Calculated properties

| formula | symmetry | system | functional | remark | result |
|---|---|---|---|---|---|
| a free-standing (100) film of 3 cation layers cut from antipolar orthorhombic (Pbca) ZrO2 | - | indexed on a 10.1 × 5.3 × 5.1 Å cell, bare | HSE06 on r²SCAN+rVV10 geometries | not checked against measurements; it may have no barrier to the lower form; only metastable | surface formation energy (mean of both faces) 2.03 J/m²; excess energy over the monoclinic bulk crystal (space group P21/c) 1183.1 meV per cation; magnitude of the vacuum-level step across the film 0.37 eV |
| Au | Fm-3m | in shear on (110) along [1-10], other stresses relaxed | PBEsol | so low a stress is rough, and there may be a later peak | τ_true at shear strain γ = 1.4% 0.17 GPa; τ_true at shear strain γ = 3.5% 0.42 GPa; τ_true at shear strain γ = 7% 0.75 GPa; τ_true at shear strain γ = 10.5% 0.90 GPa; τ_true at shear strain γ = 12.2% 0.93 GPa; τ_true at shear strain γ = 14% 0.94 GPa |
| transition state in the aqueous cleavage of the Nb-O bond of NbO(OH)2-ONbO(OH)2 (a cluster model of Nb2O5) by OH⁻ | - | 3 further explicit waters, etchant at 1 mol/L, hydrolysis; at this point: Nb-O breaks | B3LYP-D4/C-PCM | - | Nb–O(leaving group) distance 3.083 angstrom; magnitude of the imaginary vibrational frequency 67 cm^-1 |
| the reaction SiH3SiHSiH3* → SiH3SiH* + SiH3* on Si-terminated Mo3Si(110) | - | - | harmonic transition-state theory on rev-vdW-DF2 | this method missed its lab check on barriers; an adsorbate has partly split | log10 of the forward rate constant in s⁻¹ at 200 °C 8.7; log10 of the forward rate constant in s⁻¹ at 300 °C 9.5; log10 of the forward rate constant in s⁻¹ at 400 °C 10.0; log10 of the reverse rate coefficient in s⁻¹ per surface site at 300 °C, for unit coverages of the reacting species 3.0 |
| α-quartz SiO2 | - | Zn_Si center, net magnetization 1 μB (q = -1), 0 μB (q = -2) | HSE06 | such values missed their lab check | lattice relaxation energy in charge state -1, starting from the relaxed structure of charge state -2 0.82 eV; electron–phonon coupling strength (Huang–Rhys factor) in charge state -1, from the geometry of charge state -2 21; effective harmonic phonon energy of the q = -1 potential energy curve in the -1/-2 configuration coordinate diagram 26 meV; lattice relaxation energy in charge state -2, starting from the relaxed structure of charge state -1 0.86 eV; electron–phonon coupling strength (Huang–Rhys factor) in charge state -2, from the geometry of charge state -1 22; effective harmonic phonon energy of the q = -2 potential energy curve in the -1/-2 configuration coordinate diagram 27 meV |
| cubic AlSb | #216 | B_i center, using elemental reference phases for the atomic chemical potentials | r²SCAN+rVV10 with HSE06 band edges | a lower state may be missing; not checked against measurements | defect formation energy at mid-gap 4.22 eV; equilibrium charge state for a mid-gap Fermi level 0.00 e |
| a 2-atom Rh cluster on hydroxylated α-Al2O3(0001), with 15.3 bridging OH per nm² | - | lowest form found, unreacted with the surface | r²SCAN+rVV10 | this method missed its lab check | Eb/n relative to isolated adatoms (positive = attractive) 0.91 eV; ΔE for detaching one adatom to infinite separation on the surface 1.81 eV; formation energy per atom with respect to bulk metal 3.77 eV; average binding energy per atom of the supported cluster, free-atom reference (positive = bound) 2.01 eV |
| amorphous In3GaZn2O8 capped with amorphous Al2O3 | - | In atom (bonded to 5 O at 2.05 to 2.18 Å; 2.5 Å from the defect's centre; 5.0 Å into the amorphous In3GaZn2O8 from the interface) at an O vacancy with added F (charge +1; 2.6 Å into the amorphous In3GaZn2O8 from the interface) in a stack | PBEsol ΔSCF on HSE06 geometries | atoms' shifts narrowly missed their lab check; one small model of the interface | In 3d chemical shift from the average binding energy in the bulk-like region of the amorphous In3GaZn2O8 in the absence of the defect 0.29 eV; In 3d core-level shift in the initial-state approximation, relative to the average for atoms inside the amorphous In3GaZn2O8 in the absence of the defect 0.25 eV; final-state contribution to the In 3d core-level shift relative to the mean line inside defect-free amorphous In3GaZn2O8 0.04 eV |
| amorphous HfO2 surface bearing 6.7 OH groups per nm² | - | HfCl4 adsorbed on a full inhibitor layer of aniline (bound by aniline + OH* → C6H6N* + H2O; 4.2 per nm²), 1.19 nm² surface unit cell | transition-state theory on r²SCAN+rVV10 | not checked against measurements; one patch of a glass that a learned potential made; with estimated vibrations | Arrhenius Ea for molecular desorption at 250 °C 0.64 eV; log10 of the prefactor of molecular desorption in s⁻¹ at 250 °C 19.0; log10 k_des (k_des in s⁻¹) for desorption of the intact molecule at 150 °C 11.4; log10 k_des (k_des in s⁻¹) for desorption of the intact molecule at 250 °C 12.9 |
| cubic InAs | #216 | substitutional Al on the In site at the (111) intrinsic stacking fault, in the q = 0 charge state | HSE06 on r²SCAN geometries (VASP) | not checked against measurements | segregation energy at the site closest to the fault plane (negative = bound) 0.008 eV; E_seg at the most stable site near the fault, negative for binding -0.005 eV |
| conversion of HBr and GaCl2(SbH2)(H2O) to GaBrCl2(H2O) and SbH3 in an aqueous medium | - | un-ionized molecules at 1 M in pure water, without explicit solvation | LC-ωPBE-D3(BJ)/SMD//B3LYP-D4 | checked against only a few measurements | ΔG at 25 °C -56.5 kJ mol⁻¹ |
| gas-phase ion-pair formation e⁻ + MnCp2 → MnCp⁺ + Cp⁻ + e⁻ | - | - | B2GP-PLYP-D3(BJ)//ωB97X-D3(BJ) | not checked against measurements; a ground state's spin is unsure | thermodynamic threshold (T = 0 K) 7.69 eV |